1. HfTeS, 2D sheet: HSE06 (remark: doubtful: the step to a band edge, which was taken from another method's bands, may not hold here) calculated band gap 0.00 eV
2. cubic Cr₃Si (space group Fm3̄m), Ni on the Cr site (next to 4 Cr and 4 Si), 1 in 24: PBEsol (remark: doubtful) substitution energy -0.47 eV
3. Zr2CSn MAX phase (space group P63/mmc): r2SCAN+rVV10 density of states within about 0.4 eV of the Fermi level 0.371 states/eV per atom
4. orthorhombic InGaAlSb₃ (space group Imm2), (100) surface plane, 8.9 Å film: PBEsol electron affinity 4.02 eV
5. zinc-blende CuCl (space group F-43m), (110) surface, 5.6 Å film: HSE06 electron affinity 3.52 eV
6. In₃GaSe₃S, 2D sheet: optB86b-vdW ionization potential 6.10 eV
7. trigonal Al₅InN₆ (space group P31m), (101̄0) surface plane, 14.4 Å film: LDA (remark: doubtful: it includes the strain energy of another functional's geometry) surface energy 2.33 J/m2
8. HfZrTi2O8 (space group Imm2), Al substituting for Ti (site 2 of 2), 25% Al: mBJ largest spin moment on one atom 0.338 μB
9. monoclinic AlGaHfMoO₈ (space group Cm): r2SCAN density 5.644 g/cm³, mean distance to the nearest neighbour 1.848 Å, lattice constant a 12.47 Å, lattice constant b 3.804 Å, lattice constant c 6.492 Å, β of the conventional cell 107.5 °
10. wurtzite MgSe (space group P63mc), (11-20) surface, 8.4 Å film: PBEsol calculated band gap 2.84 eV [expt.: bulk MgSe (zinc blende, F-43m): band gap = 4.05 eV (300 K)]
11. cubic NbO (space group Pm3̄m): PBEsol lattice constant a 4.191 Å [expt.: a = 4.21 Å (X-ray diffraction)]
12. Mg2ZnO3 (space group P-3m1): r2SCAN+D4 calculated widest gap near the Fermi level 3.956 eV, calculated gap between filled and empty levels 3.956 eV